At the ωB97M-V/SMD//B3LYP-D4 level, the aqueous cleavage of the Si-O bond of SiF-O at a bridgehead of the cage Si(OSiH2O)3SiH (a cluster model of SiO2) by F⁻ (3 further explicit waters, etchant at 1 mol/L, associative path) (remark: this method missed its lab check) shows an in vacuo electronic energy contribution to the free energy of activation at 25 °C of -100.1 kJ mol⁻¹, a solvation contribution to the Gibbs free energy of activation (implicit solvent, 25 °C) of 73.1 kJ mol⁻¹, a ΔZPE‡ at 25 °C of 13.2 kJ mol⁻¹, a thermal enthalpy part of the Gibbs energy barrier at 25 °C of -4.0 kJ mol⁻¹ and an entropic contribution (−TΔS‡) to the Gibbs free energy of activation at 25 °C of 66.7 kJ mol⁻¹. At the ωB97M-V/SMD//B3LYP-D4 level, the aqueous oxidation of the Si-Si bond of SiH-Si at a corner of a ten-atom cage cut from silicon and capped with H, as on a (111) face (a cluster model of silicon) by H2O2 with NH3 (3 further explicit waters, etchant at 1 mol/L, its parts already together, multistep oxidation) (remark: this method missed its lab check) shows an in vacuo electronic energy contribution to the free energy of activation at 25 °C of 21.1 kJ mol⁻¹, a solvation contribution to the Gibbs free energy of activation (implicit solvent, 25 °C) of -7.2 kJ mol⁻¹, a ΔZPE‡ at 25 °C of 4.6 kJ mol⁻¹, a thermal enthalpy part of the Gibbs energy barrier at 25 °C of 1.4 kJ mol⁻¹ and an entropic contribution (−TΔS‡) to the Gibbs free energy of activation at 25 °C of 55.0 kJ mol⁻¹. According to ωB97M-V/SMD//B3LYP-D4, the Si-Si bond-breaking attack of OH⁻(aq) on the Si(SiH₃)F₂-SiH₃ cluster model of silicon (extra explicit waters: 2, etchant: 1 M, mechanism: associative) (remark: this method missed its lab check) has an in vacuo electronic energy contribution to the free energy of activation at 25 °C of 43.4 kJ mol⁻¹, a solvation contribution to the Gibbs free energy of activation (implicit solvent, 25 °C) of 5.1 kJ mol⁻¹, a ΔZPE‡ at 25 °C of -6.5 kJ mol⁻¹, a thermal enthalpy part of the Gibbs energy barrier at 25 °C of 0.4 kJ mol⁻¹ and an entropic contribution (−TΔS‡) to the Gibbs free energy of activation at 25 °C of -2.2 kJ mol⁻¹. According to ωB97M-V/SMD//B3LYP-D4, the aqueous etch step in which the Si-O bond of the Hf-silicate cluster SiF₃-OHf(OH)₃ is acid-hydrolyzed with H₃O⁺ (extra explicit waters: 3, etchant: 1 M, mechanism: associative) (remark: this method missed its lab check; the metal has fewer neighbors than in many solids, so may react far more easily than its film; the metal may hold too few waters; forms with a further bridge, which can be much lower, were left out) has an in vacuo electronic energy contribution to the free energy of activation at 25 °C of 174.3 kJ mol⁻¹, a solvation contribution to the Gibbs free energy of activation (implicit solvent, 25 °C) of -123.6 kJ mol⁻¹, a ΔZPE‡ at 25 °C of -9.9 kJ mol⁻¹, a thermal enthalpy part of the Gibbs energy barrier at 25 °C of -4.2 kJ mol⁻¹ and an entropic contribution (−TΔS‡) to the Gibbs free energy of activation at 25 °C of 9.0 kJ mol⁻¹. At the ωB97M-V/SMD//B3LYP-D4 level, the aqueous oxidation of the Si-Si bond of Si(OH)3-Si(SiH3)3 (a cluster model of silicon) by H2O2 (3 further explicit waters, etchant at 1 mol/L, multistep oxidation) (remark: this method missed its lab check) shows an in vacuo electronic energy contribution to the free energy of activation at 25 °C of -16.3 kJ mol⁻¹, a solvation contribution to the Gibbs free energy of activation (implicit solvent, 25 °C) of 44.7 kJ mol⁻¹, a ΔZPE‡ at 25 °C of 4.4 kJ mol⁻¹, a thermal enthalpy part of the Gibbs energy barrier at 25 °C of -4.5 kJ mol⁻¹ and an entropic contribution (−TΔS‡) to the Gibbs free energy of activation at 25 °C of 64.9 kJ mol⁻¹. According to ωB97M-V/SMD//B3LYP-D4, the aqueous cleavage of the Si-O bond of Si(OH)3-OC2H5 (a cluster model of deposited SiO2) by OH⁻ (3 further explicit waters, etchant at 1 mol/L, associative path) (remark: this method missed its lab check) has an in vacuo electronic energy contribution to the free energy of activation at 25 °C of 45.4 kJ mol⁻¹, a solvation contribution to the Gibbs free energy of activation (implicit solvent, 25 °C) of 6.2 kJ mol⁻¹, a ΔZPE‡ at 25 °C of -5.4 kJ mol⁻¹, a thermal enthalpy part of the Gibbs energy barrier at 25 °C of -1.8 kJ mol⁻¹ and an entropic contribution (−TΔS‡) to the Gibbs free energy of activation at 25 °C of 3.9 kJ mol⁻¹. According to ωB97M-V/SMD//B3LYP-D4, bond-breaking attack by aqueous F⁻ on the Si–O bond of the Ti-silicate model cluster SiF₃–OTi(OH)₃ (extra explicit waters: 3, etchant: 1 M, mechanism: associative) (remark: this method missed its lab check; the metal has fewer neighbors than in many solids, so may react far more easily than its film; the metal may hold too few waters; forms with a further bridge, which can be much lower, were left out) has an in vacuo electronic energy contribution to the free energy of activation at 25 °C of 110.8 kJ mol⁻¹, a solvation contribution to the Gibbs free energy of activation (implicit solvent, 25 °C) of -80.8 kJ mol⁻¹, a ΔZPE‡ at 25 °C of 4.8 kJ mol⁻¹, a thermal enthalpy part of the Gibbs energy barrier at 25 °C of -2.6 kJ mol⁻¹ and an entropic contribution (−TΔS‡) to the Gibbs free energy of activation at 25 °C of 9.6 kJ mol⁻¹. According to ωB97M-V/SMD//B3LYP-D4, the aqueous cleavage of the Hf-N bond of Hf(NH2)3-NHHf(NH2)3 (a cluster model of a nitrogen-rich nitride of Hf) by OH⁻ (3 further explicit waters, etchant at 1 mol/L, hydrolysis) (remark: this method missed its lab check; the metal has fewer neighbors than in many solids, so may react far more easily than its film; the metal may hold too few waters; ωB97M-V's barriers on metals are below measured ones; forms with a further bridge, which can be much lower, were left out) has an in vacuo electronic energy contribution to the free energy of activation at 25 °C of 119.9 kJ mol⁻¹, a solvation contribution to the Gibbs free energy of activation (implicit solvent, 25 °C) of -70.5 kJ mol⁻¹, a ΔZPE‡ at 25 °C of 8.5 kJ mol⁻¹ and an entropic contribution (−TΔS‡) to the Gibbs free energy of activation at 25 °C of 5.0 kJ mol⁻¹. At the ωB97M-V/SMD//B3LYP-D4 level, Si-N hydrolysis in Si(OSiH₃)(NH₂)₂-NHSiH₃ (SiON cluster model, aqueous, H₃PO₄-assisted) (extra explicit waters: 3, etchant: 1 M, mechanism: associative) (remark: this method missed its lab check; probably overstates the barrier, as another protonated group would leave first; another of the molecules may react from a side branch more easily; ωB97M-V's Si-N barriers are far below those from measured etch rates) shows an in vacuo electronic energy contribution to the free energy of activation at 25 °C of 141.3 kJ mol⁻¹, a solvation contribution to the Gibbs free energy of activation (implicit solvent, 25 °C) of -80.5 kJ mol⁻¹, a ΔZPE‡ at 25 °C of -1.4 kJ mol⁻¹, a thermal enthalpy part of the Gibbs energy barrier at 25 °C of -4.3 kJ mol⁻¹ and an entropic contribution (−TΔS‡) to the Gibbs free energy of activation at 25 °C of 7.3 kJ mol⁻¹. At the ωB97M-V/SMD//B3LYP-D4 level, Al–P bond cleavage in Al(OH)₂(H₂O)-PH₂ (a cluster model of AlP) by HCl in aqueous solution (with 3 extra waters treated explicitly, 1 mol L⁻¹ preassembled etchant, metal first coordinates the incoming group) (remark: this method missed its lab check; the metal has fewer neighbors than in many solids, so may react far more easily than its film; the metal may hold too few waters; ωB97M-V's barriers on metals are below measured ones) shows an in vacuo electronic energy contribution to the free energy of activation at 25 °C of 41.9 kJ mol⁻¹, a solvation contribution to the Gibbs free energy of activation (implicit solvent, 25 °C) of 1.2 kJ mol⁻¹, a ΔZPE‡ at 25 °C of -6.7 kJ mol⁻¹, a thermal enthalpy part of the Gibbs energy barrier at 25 °C of -4.7 kJ mol⁻¹ and an entropic contribution (−TΔS‡) to the Gibbs free energy of activation at 25 °C of 13.0 kJ mol⁻¹. According to ωB97M-V/SMD//B3LYP-D4, Si(SiH₃)₃-Br + HF₂⁻ (Si-Br cleavage in water, cluster model of halogen-etched Si) (cluster-continuum, 1 added explicit waters, etchant at 1 M, addition–elimination via an adduct) (remark: this method missed its lab check; rough, as its top isn't a saddle; with so few waters the barrier may be far off) has an in vacuo electronic energy contribution to the free energy of activation at 25 °C of -83.7 kJ mol⁻¹, a solvation contribution to the Gibbs free energy of activation (implicit solvent, 25 °C) of 59.3 kJ mol⁻¹, a ΔZPE‡ at 25 °C of 7.4 kJ mol⁻¹, a thermal enthalpy part of the Gibbs energy barrier at 25 °C of 2.5 kJ mol⁻¹ and an entropic contribution (−TΔS‡) to the Gibbs free energy of activation at 25 °C of 44.1 kJ mol⁻¹. According to ωB97M-V/SMD//B3LYP-D4, aqueous Ge-Si scission with OH⁻ as the etching species (GeH₂F-SiH₃ cluster for SiGe) (extra explicit waters: 3, etchant: 1 M, mechanism: associative) (remark: this method missed its lab check; ωB97M-V's barriers for Ge and SiGe are far above those from measured etch rates) has an in vacuo electronic energy contribution to the free energy of activation at 25 °C of 86.0 kJ mol⁻¹, a solvation contribution to the Gibbs free energy of activation (implicit solvent, 25 °C) of 22.2 kJ mol⁻¹, a ΔZPE‡ at 25 °C of -15.6 kJ mol⁻¹, a thermal enthalpy part of the Gibbs energy barrier at 25 °C of -1.6 kJ mol⁻¹ and an entropic contribution (−TΔS‡) to the Gibbs free energy of activation at 25 °C of 1.8 kJ mol⁻¹.